formula, case, functional, remark, initial-state In 1s binding-energy shift (relative to its element's mean in the defect-free film) [eV], initial-state In 1s binding-energy shift (relative to the same atom without the defect) [eV]
amorphous InGaZnO4 of low density (4.75 g/cm³), "In atom (bonded to 5 O; 3.33 Å from the defect) at interstitial H (charge -1; as a hydroxyl; nearest metals Zn at 2.4 Å, In at 2.5 Å, Zn at 2.5 Å, Zn at 2.9 Å and Ga at 3.1 Å)", r²SCAN, "not checked against measurements; a learned potential made the glass; metals trap two of the electrons, and in HSE06 such forms are almost never as stable as charge +1; without the cell's charged background, about 0.2 eV higher per unit of positive charge; with the core hole its sign may differ", -0.04, -0.02